r2SCAN0 predicts that triclinic Sr$_{16}$ZrSi$_{7}$O$_{32}$ (space group P1, no. 1) (spin polarisation off) has a formation energy of -3.31 eV/atom.
r²SCAN gives tetragonal Ce$_{4}$Pd$_{3}$Sb$_{8}$ (space group P$\bar{4}$m2, no. 115) a formation energy of -0.94 eV/atom.
r²SCAN predicts that tetragonal MnNiAl$_{2}$ (space group I4/mmm, no. 139) has a formation energy of -0.42 eV/atom.
r²SCAN gives rhombohedral Y$_{3}$BiO$_{6}$ (space group R$\bar{3}$, no. 148) a formation energy of -3.15 eV/atom.
r²SCAN predicts that tetragonal HfNi$_{2}$Si$_{3}$ (space group I4/mmm, no. 139) has a formation energy of -0.66 eV/atom.
r²SCAN gives triclinic Hf$_{15}$AuC$_{8}$N$_{8}$ (space group P1, no. 1) a formation energy of -1.37 eV/atom.
r²SCAN predicts that orthorhombic V$_{5}$AlC$_{2}$ (space group Immm, no. 71) has a formation energy of -0.44 eV/atom.
r²SCAN gives monoclinic Sr$_{7}$Al$_{12}$HfO$_{24}$Se$_{2}$ (space group Cm, no. 8) a formation energy of -3.16 eV/atom.
r2SCAN+U gives tetragonal Ba$_{16}$Sc$_{7}$ZrMo$_{8}$O$_{48}$ (space group I4/mmm, no. 139) a formation energy of -3.12 eV/atom.
r2SCAN+rVV10 gives orthorhombic CuCdAlTe$_{3}$ (space group C222$_{1}$, no. 20) a formation energy of -0.42 eV/atom.
r²SCAN predicts that trigonal Hf$_{2}$IrN$_{2}$ (space group P$\bar{3}$m1, no. 164) has a formation energy of -1.10 eV/atom.
r2SCAN+rVV10 predicts that orthorhombic lead hafnate (space group Amm2, no. 38) has a formation energy of -2.81 eV/atom.